Within r²SCAN, Rh₅Ru₂O₁₂ (space group P1̄, no. 2) is found to have a cell volume per atom of 10.7 Å³ per atom.
La₃V₂O₇ (space group C2/m, no. 12) was studied in r²SCAN, where its modulus of elasticity in shear equals 72 GPa and its Young's modulus E equals 187 GPa.
BaLaInSiO₆ (space group F4̄3m, no. 216) was studied in r²SCAN, where its ΔEf equals -2.86 eV/atom.
Within r²SCAN, zirconium(IV) oxide (ZrO₂) (space group Pbca, no. 61) is found to have a bulk elastic modulus of 200 GPa. When ZrO2 (phase not stated) is measured, the bulk modulus is 212 GPa.
Within HSE06, NiGe₂O₆ (space group Pnma, no. 62) is found to have a computed Eg^dir of 2.58 eV and a computed E_gap with SO coupling of 2.16 eV.
PrPtGa2 (space group Cmcm) was studied in r²SCAN, where its bulk elastic modulus equals 92 GPa.
Ti₂AgO (space group P3̄m1, no. 164) was studied in r²SCAN, where its modulus of elasticity in shear equals 61 GPa and its Young's modulus E equals 161 GPa.
Within r²SCAN, the (101) surface plane of TiPdSi (space group Pnma, no. 62) is found to have a specific surface energy of 2.26 J m⁻².
spinel MnTi₂O₄ was studied in r²SCAN, where its ΔEf equals -2.82 eV/atom.
Cu3Au-type Mg₃In was studied in r²SCAN, where its bulk elastic modulus equals 45 GPa.
KNb₁₂C₆O₆ (space group P3̄1m, no. 162) was studied in r²SCAN, where its average surface energy γ_avg of the Wulff particle equals 0.71 J m⁻², its Wulff area fraction of the main facet family equals 71 %, its Wulff shape flatness equals 5.25, its elongation of the equilibrium morphology equals 1, its ECS sphericity equals 0.59 and its formation energy ΔEf for a 5 nm crystallite equals -1.311 eV/atom.
Zr₅Al₆C₉ (space group R3̄m, no. 166) was studied in r²SCAN, where its modulus of elasticity in shear equals 164 GPa and its Young's modulus E equals 388 GPa.
Within r2SCAN+rVV10, the (10-10) surface of Li2SnF6 (space group P-31m) (against: Si) is found to have a semilocal ionization energy of 9.38 eV and an electron affinity Eea calculated with a semilocal XC functional of 3.08 eV.
CsTi2As2O (space group Amm2) was studied in r²SCAN, where its computed band gap equals 0.00 eV.
The (10-11) surface of LiCu2NbS4 (space group P31) (another cut) was studied in r²SCAN (remark: may be polar), where its specific surface energy equals 0.41 J m⁻².
Ti2Fe2CoGa (space group P-3m1) was studied in r²SCAN, where its magnetic moment per atom equals 0.00 Bohr magnetons per atom.
Fe₂Pt₇ (space group P3̄1m, no. 162) was studied in r²SCAN, where its volumetric mass density equals 18.43 g/cm3, its cohesive energy equals 5.67 eV/atom and its electronic density of states at the Fermi level N(EF) equals 0.599 per eV per atom.
Cd₂Zn₃Se₃S₂ (space group P2₁, no. 4) was studied in r²SCAN, where its volumetric mass density equals 5.06 g/cm3, its E_compound − E_competing phases equals 27 meV per atom and its cohesive energy equals 2.85 eV/atom.
The (101̄3) surface plane of D019 WIr₃ (space group P6₃/mmc, no. 194) was studied in r²SCAN, where its electron work function equals 4.92 eV.
Within r²SCAN, Ti₃₅N₃₆ (space group P2/m, no. 10) is found to have a volumetric mass density of 5.33 g/cm3, an E_compound − E_competing phases of 2 meV per atom, a cohesive energy of 6.66 eV/atom and an electronic density of states at the Fermi level N(EF) of 0.39 per eV per atom.
Within r²SCAN, barium tetrafluoridobromate(III) (BaBr₂F₈) (space group I4̄, no. 82) is found to have a volumetric mass density of 3.98 g/cm3, an E_compound − E_competing phases of -56 meV per atom and a cohesive energy of 2.93 eV/atom.
The (0001) surface plane of niobium(IV) selenide (NbSe₂) (space group P6₃/mmc, no. 194) was studied in vdW-DF-cx, where its specific surface energy equals 0.24 J m⁻².
Ga₃Ti₈N₆ (space group P6̄m2, no. 187) was studied in r²SCAN, where its magnetic moment per atom equals 0.00 Bohr magnetons per atom.
Ti₃WO₆(PO₄)₂ (space group P1, no. 1) was studied in r²SCAN, where its ΔEf equals -2.76 eV/atom.